Calculated properties

An O atom (bonded to 3 In; 4.00 Å from the defect) at interstitial H (charge -1; as a hydroxyl; nearest metals In at 2.4 Å, In at 2.5 Å, In at 2.5 Å, In at 2.9 Å and Ga at 3.2 Å) in amorphous In-Ga oxide (In:Ga = 2:1) was studied in r2SCAN (remark: such values missed their lab check; a learned potential made the glass; it may ionize in a larger cell; metals trap two of the electrons, and in HSE06 such forms are almost never as stable as charge +1; includes a lasting rearrangement of the glass), where its C_Q (e²qQ/h) of ¹⁷O equals 6.26 MHz and its quadrupolar asymmetry parameter η_Q equals 0.34. Within a mean-field microkinetic model on rev-vdW-DF2 (worse than guessing on published processes), thermal ALD of Ru on Ru(0001) from Ru(CH2CHCHCH2)(CO)3, then HCOOH (doses: 10 Pa for 2 s then 100 Pa for 10 s, with 5 s purges) (remark: this model missed its lab check; the precursor already loosens a ligand as it lands; the model has no sink for the precursor's carbon, so any that stays limits growth; self-limited growth, with solid C favoured) is found to have a net Ru growth per cycle at 300 °C of 0.34 atoms/nm². diffusion of the interstitial H along the Σ9 (221)[1-10] symmetric tilt grain boundary in CsCl-type RuAl was studied in PBEsol (remark: not checked against measurements), where its ΔE_seg (reference: same defect in bulk RuAl, negative = segregation favored) equals -0.44 eV. Ge-doped Σ3 (112)[1-10] symmetric tilt grain boundary of fcc Rh (solute on the Rh site 3.6 Å away from the interface plane, boundary area of 0.71 nm² per solute atom) was studied in r2SCAN (remark: this method missed its lab check), where its solute segregation energy, referenced to a substitutional site in bulk Rh (negative values favour segregation) equals -0.03 eV. A Cl atom (in AlCl2; bonded to Al) of reacted AlCl3 (split into AlCl2 (on O and Zn) and Cl (on Zn)) on hydroxylated (0001) surface of wurtzite ZnO with 5.6 bridging OH groups per nm² (surface concentration Γ = 0.92 nm⁻²) was studied in HSE06 ΔSCF on r2SCAN+rVV10 geometries (remark: its lab check passed, but had no case like this; the slab has an unscreened polarization field; the slab's own field lowers the top's lines by roughly 0.2 eV against the substrate's; other products may be lower), where its E_B(Cl 2p3/2) (adsorbate-free surface E_vac = 0, calibrated to one experimental line) equals 202.34 eV. Within HISS, O interstitial in amorphous InGaZnO4 (cooling rate 3 K/ps) (at a site where it rests at charge 0 as a peroxide ion, with O bonded to In at 2.19 Å, In at 2.22 Å, Zn at 2.26 Å, and O bonded to Ga at 2.10 Å, Zn at 2.11 Å) (remark: a learned potential made the glass; not checked against measurements, and a related check on crystals missed; a single hole may be bound too weakly; one site in one model) is found to have a (0/-1) acceptor level below the conduction band of 1.48 eV. Within ωB97X-D3(BJ), the gas-phase abstraction Mo((CH3)3CN)2Cl2 + CH3 → Mo((CH3)3CN)2Cl + CH3Cl is found to have a q_Hirshfeld(Mo) in product 1 of 0.64 e, an interatomic distance R(C-Cl) of the newly created bond in the second product of 1.77 Å, a Mayer bond order (MBO) of the newly formed C–Cl bond in the second product of 0.97 and a Hirshfeld charge on C in the second product of -0.08 e. Within r2SCAN+rVV10, mixed H/F-terminated Ge(111), made from the one-H-per-top-Ge-atom surface by replacing 7.2 H per nm² with F (A = 1.25 nm² per surface cell) (remark: this method missed its lab check on level shifts) is found to have a vacuum-level shift ΔE_vac from the unmodified surface, with the slab-interior potential as reference of 2.83 eV.